First-principles data

Crystal & Space group & Method & Remark & Result \\
\hline
rhombohedral CdMn₂SnO₆ & R3 & hybrid DFT (HSE06) & - & largest sphere-integrated Mn moment magnitude 4.12 Bohr magnetons \\
triclinic Rb₃NI & P1̄ & hybrid DFT (HSE06) & - & largest sphere-integrated N moment magnitude 0.19 Bohr magnetons \\
Na2NiNpO6 & I4/mmm & hybrid DFT (HSE06) & - & largest sphere-integrated Ni moment magnitude 0.92 Bohr magnetons; largest sphere-integrated Np moment magnitude 0.12 Bohr magnetons \\
Ba2LaCu2NbO8 & I4/mcm & hybrid DFT (HSE06) & - & largest sphere-integrated Cu moment magnitude 0.68 Bohr magnetons \\
triclinic Li₂MnV(P₂O₇)₂ & P1 & hybrid DFT (HSE06) & - & largest sphere-integrated Mn moment magnitude 3.35 Bohr magnetons; largest sphere-integrated V moment magnitude 1.54 Bohr magnetons \\
Ba3GaSn2O9 & P-3m1 & hybrid DFT (HSE06) & - & largest sphere-integrated O moment magnitude 0.15 Bohr magnetons \\
monoclinic CrP₂O₇ & P2₁ & hybrid DFT (HSE06) & - & largest sphere-integrated Cr moment magnitude 1.71 Bohr magnetons \\
orthorhombic LiV₂O₅ & Pnma & hybrid DFT (HSE06) & - & largest sphere-integrated V moment magnitude 0.67 Bohr magnetons \\
rhombohedral TlMn₃I₈ & R3̄m & hybrid DFT (HSE06) & - & largest sphere-integrated Mn moment magnitude 4.63 Bohr magnetons; largest sphere-integrated Tl moment magnitude 0.12 Bohr magnetons \\
tetragonal Na₂SrCoO₄ & I4̄ & hybrid DFT (HSE06) & - & largest sphere-integrated Co moment magnitude 2.19 Bohr magnetons; largest sphere-integrated O moment magnitude 0.14 Bohr magnetons \\
Rb3Mo2Cl9 & P63/mmc & hybrid DFT (HSE06) & - & largest sphere-integrated Mo moment magnitude 1.96 Bohr magnetons \\
monoclinic Ba₃Fe₁₀SnO₂₀ & C2/m & hybrid DFT (HSE06) & - & largest sphere-integrated Fe moment magnitude 4.02 Bohr magnetons \\
mozartite CaMnSiO₄(OH) & - & hybrid DFT (HSE06) & - & largest sphere-integrated Mn moment magnitude 3.29 Bohr magnetons \\
triclinic TlSrFe₂Br₈ & P1 & hybrid DFT (HSE06) & - & largest sphere-integrated Fe moment magnitude 3.91 Bohr magnetons; largest sphere-integrated Br moment magnitude 0.17 Bohr magnetons \\
trigonal CsTmMnBr₆ & P312 & hybrid DFT (HSE06) & 4f moments left out & largest sphere-integrated Mn moment magnitude 4.57 Bohr magnetons \\
monoclinic CuMnCl₆ & C2/m & hybrid DFT (HSE06) & - & largest sphere-integrated Mn moment magnitude 3.17 Bohr magnetons; largest sphere-integrated Cu moment magnitude 0.65 Bohr magnetons; largest sphere-integrated Cl moment magnitude 0.13 Bohr magnetons \\
cubic K₄Mg₃VF₁₂ & Im3̄m & hybrid DFT (HSE06) & - & largest sphere-integrated V moment magnitude 2.26 Bohr magnetons \\
triclinic BaCu(SeO₄)₂ & P1̄ & hybrid DFT (HSE06) & - & largest sphere-integrated Cu moment magnitude 0.80 Bohr magnetons \\
KCdCo2Cl8 & P-1 & hybrid DFT (HSE06) & - & largest sphere-integrated Co moment magnitude 2.72 Bohr magnetons; largest sphere-integrated Cl moment magnitude 0.21 Bohr magnetons \\
rhombohedral Cs₃Rb₃NiF₈ & R3̄m & hybrid DFT (HSE06) & - & largest sphere-integrated Ni moment magnitude 1.78 Bohr magnetons \\
monoclinic Sr₃TiV₂O₉ & C2 & hybrid DFT (HSE06) & - & largest sphere-integrated V moment magnitude 0.76 Bohr magnetons \\
tetragonal Cr₂PaSbO₈ & I4̄m2 & hybrid DFT (HSE06) & - & largest sphere-integrated Cr moment magnitude 1.54 Bohr magnetons \\
monoclinic CsTiBr₄ & C2/c & hybrid DFT (HSE06) & - & largest sphere-integrated Ti moment magnitude 0.86 Bohr magnetons \\
rhombohedral Zr₂N & R3̄m & hybrid DFT (HSE06) & - & largest sphere-integrated Zr moment magnitude 0.14 Bohr magnetons \\